{"formula": "α-cristobalite SiO2(101) surface with 4.9 single silanol groups per nm²", "case": "band of the O-H stretch of weakly hydrogen-bonded OH bonded to Si (the lower in wavenumber of 2 such; one mode per cell) at the reacting site before the step O-HfBr3* + H → O-HfBr2* + HBr (earlier: HfBr4 binds at O-H and loses Br as HBr), 1.6 nm² surface cell", "xc": "PBEsol", "remark": "not checked against measurements; rough, from few k-points", "total in-plane IR intensity per cell (both components added) [km/mol]": 840}